{"formula": "Sc₂LiAgHf₂Se₈", "sg": "Imm2, orthorhombic", "xc": "SG4", "formation energy [eV per atom]": -1.30}